formula	symmetry	theory	result
Na2Zn(SeO4)2·2H2O	P-1	r²SCAN	O 2p orbital occupancy per atom 5.0; occupied O 2p band centre relative to the VBM -2.46 eV
BaPdCuSi	R3m	r²SCAN	Ba 5p orbital occupancy per atom 6.0; occupied Ba 5p band center relative to the Fermi level -13.99 eV; Pd 4d orbital occupancy per atom 9.4; occupied Pd 4d band center relative to the Fermi level -3.50 eV; Cu 3d orbital occupancy per atom 9.8; occupied Cu 3d band center relative to the Fermi level -3.20 eV
AgCdInCl6	P-31c	r2SCAN+rVV10	Ag 4d orbital occupancy per atom 9.9; occupied Ag 4d band centre relative to the VBM -1.47 eV; Cd 4d orbital occupancy per atom 10; occupied Cd 4d band centre relative to the VBM -7.39 eV; In 5s orbital occupancy per atom 0.8; occupied In 5s band centre relative to the VBM -7.09 eV
LaMgCu10	Pmmm	r²SCAN	La 5d orbital occupancy per atom 2.5; occupied La 5d band center relative to the Fermi level -2.98 eV; La 4f orbital occupancy per atom 0.2; occupied La 4f band center relative to the Fermi level -2.43 eV; Cu 3d orbital occupancy per atom 9.8; occupied Cu 3d band center relative to the Fermi level -3.22 eV
La2Ni3GaSi4	P-4m2	r²SCAN	Ga 4s orbital occupancy per atom 1.0; occupied Ga 4s band center relative to the Fermi level -7.85 eV; Ga 4p orbital occupancy per atom 2.3; occupied Ga 4p band center relative to the Fermi level -4.58 eV; Si 3p orbital occupancy per atom 2.9; occupied Si 3p band center relative to the Fermi level -3.44 eV
HfSiS	P4/nmm	r²SCAN	Hf 5d orbital occupancy per atom 3.0; Si 3p orbital occupancy per atom 2.9; occupied Si 3p band center relative to the Fermi level -4.38 eV; S 3p orbital occupancy per atom 4.6; occupied S 3p band center relative to the Fermi level -4.98 eV
ZrTiW4	F-43m	r²SCAN	Zr 4d orbital occupancy per atom 3.0; occupied Zr 4d band center relative to the Fermi level -1.77 eV; Ti 3d orbital occupancy per atom 2.7; occupied Ti 3d band center relative to the Fermi level -1.32 eV; W 5d orbital occupancy per atom 5.0; occupied W 5d band center relative to the Fermi level -2.42 eV
Cs2SrCd2O4	C2/m	r²SCAN	Cs 5p orbital occupancy per atom 5.9; occupied Cs 5p band centre relative to the VBM -7.82 eV; Cd 4d orbital occupancy per atom 9.9; occupied Cd 4d band centre relative to the VBM -6.89 eV; O 2p orbital occupancy per atom 5.3; occupied O 2p band centre relative to the VBM -1.16 eV
CeTiO3Br	C2/m	r2SCAN+U	Ce 5d orbital occupancy per atom 1.2; occupied Ce 5d band centre relative to the VBM -4.76 eV; Ce 4f orbital occupancy per atom 1.2; occupied Ce 4f band centre relative to the VBM -0.38 eV; Ti 3d orbital occupancy per atom 1.9; occupied Ti 3d band centre relative to the VBM -5.38 eV
MnNiCuZn	F-43m	r²SCAN	Mn 3d orbital occupancy per atom 5.7; occupied Mn 3d band center relative to the Fermi level -2.98 eV; Ni 3d orbital occupancy per atom 9.0; occupied Ni 3d band center relative to the Fermi level -1.92 eV; Cu 3d orbital occupancy per atom 9.8; occupied Cu 3d band center relative to the Fermi level -3.48 eV
PdTe2Se2	C2/m	r2SCAN+rVV10	Pd 4d orbital occupancy per atom 9.1; occupied Pd 4d band center relative to the Fermi level -3.91 eV; Te 5s orbital occupancy per atom 1.9; occupied Te 5s band center relative to the Fermi level -11.66 eV; Te 5p orbital occupancy per atom 3.8; occupied Te 5p band center relative to the Fermi level -3.56 eV
antiperovskite Mn3AgN	-	r²SCAN	Mn 3d orbital occupancy per atom 5.5; occupied Mn 3d band center relative to the Fermi level -2.90 eV; Ag 4d orbital occupancy per atom 9.8; occupied Ag 4d band center relative to the Fermi level -5.26 eV; N 2p orbital occupancy per atom 4.4; occupied N 2p band center relative to the Fermi level -5.89 eV
EuCuTeO6	P-31c	r²SCAN	Eu 5d orbital occupancy per atom 1.0; occupied Eu 5d band centre relative to the VBM -3.26 eV; Eu 4f orbital occupancy per atom 6.2; occupied Eu 4f band centre relative to the VBM -1.04 eV; Cu 3d orbital occupancy per atom 8.9; occupied Cu 3d band centre relative to the VBM -3.54 eV
CaMnO2Cl	C2/m	r2SCAN+U	Mn 3d orbital occupancy per atom 4.9; occupied Mn 3d band centre relative to the VBM -3.31 eV; O 2p orbital occupancy per atom 5.2; occupied O 2p band centre relative to the VBM -2.99 eV; Cl 3p orbital occupancy per atom 5.8; occupied Cl 3p band centre relative to the VBM -2.63 eV
CuTe2	P-3m1	r2SCAN+rVV10	Cu 3d orbital occupancy per atom 9.7; occupied Cu 3d band center relative to the Fermi level -3.35 eV; Te 5s orbital occupancy per atom 1.9; occupied Te 5s band center relative to the Fermi level -11.51 eV; Te 5p orbital occupancy per atom 4.2; occupied Te 5p band center relative to the Fermi level -3.33 eV
Ba2AuZnGe2	P-6m2	r²SCAN	Ge 4s orbital occupancy per atom 1.7; occupied Ge 4s band center relative to the Fermi level -7.92 eV; Ge 4p orbital occupancy per atom 3.9; occupied Ge 4p band center relative to the Fermi level -1.67 eV
C7H4AgNO5	P2_1/c	r2SCAN+rVV10	N 2p orbital occupancy per atom 1.8; occupied N 2p band centre relative to the VBM -7.75 eV; H 1s orbital occupancy per atom 0.6; occupied H 1s band centre relative to the VBM -6.23 eV
Cu7Zn	Fm-3m	r²SCAN	Cu 3d orbital occupancy per atom 9.8; occupied Cu 3d band center relative to the Fermi level -3.12 eV; Zn 3d orbital occupancy per atom 10; occupied Zn 3d band center relative to the Fermi level -7.76 eV
La4Ni3Ru	Pmm2	r²SCAN	Ru 4d orbital occupancy per atom 7.5; occupied Ru 4d band center relative to the Fermi level -1.68 eV
ScHf2Rh4Zn	R-3m	r²SCAN	Zn 3d orbital occupancy per atom 10; occupied Zn 3d band center relative to the Fermi level -7.53 eV
BaCuMg2S4	Cmcm	r²SCAN	Ba 5p orbital occupancy per atom 6.0; occupied Ba 5p band center relative to the Fermi level -12.21 eV; Cu 3d orbital occupancy per atom 9.6; occupied Cu 3d band center relative to the Fermi level -2.43 eV; S 3p orbital occupancy per atom 5.3; occupied S 3p band center relative to the Fermi level -2.28 eV
Cs2Rb3KF6	C2/m	r²SCAN	Cs 5p orbital occupancy per atom 5.9; occupied Cs 5p band centre relative to the VBM -5.22 eV; Rb 4p orbital occupancy per atom 6.0; occupied Rb 4p band centre relative to the VBM -7.58 eV; K 3p orbital occupancy per atom 6.0; occupied K 3p band centre relative to the VBM -10.36 eV
MgV2O2F6	P1	r2SCAN+U	V 3d orbital occupancy per atom 2.9; occupied V 3d band centre relative to the VBM -3.68 eV; O 2p orbital occupancy per atom 4.7; occupied O 2p band centre relative to the VBM -3.77 eV; F 2p orbital occupancy per atom 5.7; occupied F 2p band centre relative to the VBM -4.46 eV
YHfSbO6	P-31c	r²SCAN	Y 4d orbital occupancy per atom 1.0; occupied Y 4d band centre relative to the VBM -2.42 eV; Hf 5d orbital occupancy per atom 1.6; occupied Hf 5d band centre relative to the VBM -2.81 eV; Sb 5s orbital occupancy per atom 0.7; occupied Sb 5s band centre relative to the VBM -7.24 eV
YCu3V4O12	C2/m	r2SCAN+U	O 2p orbital occupancy per atom 5.0; occupied O 2p band center relative to the Fermi level -4.64 eV
ordered Sb2Te1.5Se1.5	Cm	r2SCAN+rVV10	Sb 5s orbital occupancy per atom 1.9; occupied Sb 5s band centre relative to the VBM -8.96 eV; Sb 5p orbital occupancy per atom 2.6; Te 5s orbital occupancy per atom 1.9; occupied Te 5s band centre relative to the VBM -11.37 eV; Te 5p orbital occupancy per atom 4.2
ZrTi2Ir2In3	Amm2	r²SCAN	Zr 4d orbital occupancy per atom 3.1; occupied Zr 4d band center relative to the Fermi level -2.87 eV; Ti 3d orbital occupancy per atom 2.8; occupied Ti 3d band center relative to the Fermi level -2.31 eV; Ir 5d orbital occupancy per atom 7.9; occupied Ir 5d band center relative to the Fermi level -3.42 eV
Sc3Rh4Cu	R-3m	r²SCAN	Sc 3d orbital occupancy per atom 1.8; occupied Sc 3d band center relative to the Fermi level -2.55 eV; Rh 4d orbital occupancy per atom 8.5; occupied Rh 4d band center relative to the Fermi level -2.43 eV; Cu 3d orbital occupancy per atom 9.7; occupied Cu 3d band center relative to the Fermi level -2.27 eV
ordered Hf0.5Ti0.5O2	I-4m2	r²SCAN	Hf 5d orbital occupancy per atom 1.7; occupied Hf 5d band centre relative to the VBM -3.50 eV; Ti 3d orbital occupancy per atom 1.9; occupied Ti 3d band centre relative to the VBM -3.19 eV; O 2p orbital occupancy per atom 4.9; occupied O 2p band centre relative to the VBM -2.38 eV
Fe3Co2Ga3	R3m	r²SCAN	Fe 3d orbital occupancy per atom 6.7; occupied Fe 3d band center relative to the Fermi level -2.80 eV; Co 3d orbital occupancy per atom 7.9; occupied Co 3d band center relative to the Fermi level -2.12 eV; Ga 4s orbital occupancy per atom 1.2; occupied Ga 4s band center relative to the Fermi level -7.72 eV
BaRhGe2	Cmcm	r²SCAN	Ba 5p orbital occupancy per atom 6.0; occupied Ba 5p band center relative to the Fermi level -13.15 eV; Rh 4d orbital occupancy per atom 8.5; occupied Rh 4d band center relative to the Fermi level -2.43 eV; Ge 4s orbital occupancy per atom 1.6; occupied Ge 4s band center relative to the Fermi level -8.43 eV
Cs3Cd2Br5Cl2	I4/mmm	r2SCAN+rVV10	Cs 5p orbital occupancy per atom 6.0; occupied Cs 5p band centre relative to the VBM -6.55 eV; Cd 4d orbital occupancy per atom 10; occupied Cd 4d band centre relative to the VBM -7.13 eV; Br 4p orbital occupancy per atom 5.7; occupied Br 4p band centre relative to the VBM -1.14 eV